Computed values

BaCaMnS3 (Pnma, #62) | DFT-r2SCAN | rate of change of the band gap with pressure: -52.7 meV/GPa | theoretical band-gap deformation potential dE_g/d ln V: 2.63 eV | theoretical derivative of the smallest direct gap with respect to ln V: 2.63 eV | volume scaling exponent of the magnetic moment: 0.13 | B: 50.0 GPa
AgCuZrS3 (Cmcm, #63) | DFT-r2SCAN | rate of change of the band gap with pressure: 17.2 meV/GPa | theoretical band-gap deformation potential dE_g/d ln V: -1.08 eV | theoretical derivative of the smallest direct gap with respect to ln V: -0.67 eV | B: 62.6 GPa
LiPdAlF6 (P-31c, #163) | DFT-r2SCAN | rate of change of the band gap with pressure: 6.8 meV/GPa | theoretical band-gap deformation potential dE_g/d ln V: -0.61 eV | theoretical derivative of the smallest direct gap with respect to ln V: -0.73 eV | volume scaling exponent of the magnetic moment: 0.00 | B: 90.6 GPa
BaCaMgF6 (P-31c, #163) | DFT-r2SCAN | rate of change of the band gap with pressure: 66.3 meV/GPa | theoretical band-gap deformation potential dE_g/d ln V: -3.73 eV | theoretical derivative of the smallest direct gap with respect to ln V: -3.73 eV | B: 56.2 GPa
C20H20MnN2O8 (P-1, #2) | r2SCAN+rVV10 | rate of change of the band gap with pressure: -128 meV/GPa | theoretical band-gap deformation potential dE_g/d ln V: 2.48 eV | theoretical derivative of the smallest direct gap with respect to ln V: 2.39 eV | volume scaling exponent of the magnetic moment: 0.00 | B: 19.4 GPa
CuCoSiS4 (Imma) | DFT-r2SCAN | rate of change of the band gap with pressure: 3.7 meV/GPa | theoretical band-gap deformation potential dE_g/d ln V: -0.43 eV | theoretical derivative of the smallest direct gap with respect to ln V: -1.01 eV | B: 116 GPa
NaGeSbO5 (C2/c, #15) | DFT-r2SCAN | rate of change of the band gap with pressure: 76.1 meV/GPa | theoretical band-gap deformation potential dE_g/d ln V: -7.48 eV | theoretical derivative of the smallest direct gap with respect to ln V: -7.48 eV | B: 98.3 GPa
MgPdO3 (R3c, #161) | DFT-r2SCAN | rate of change of the band gap with pressure: 12.5 meV/GPa | theoretical band-gap deformation potential dE_g/d ln V: -2.33 eV | theoretical derivative of the smallest direct gap with respect to ln V: -2.33 eV | B: 187 GPa